Computed values

Task: estimate the HISS result for an O vacancy with 2 Al in place of 2 Hf beside it near the interface of monoclinic HfO2(001) on amorphous SiO2 (0.2 Å into the monoclinic HfO2 from interface 1) (remark: one site in one model; involves a charge at which the stack's own anions bond to each other; its depth differs with its charge; the same calculation in HSE06 missed its lab check).
Answer: transition level above valence band of monoclinic HfO2 (+2/+1) 1.29 eV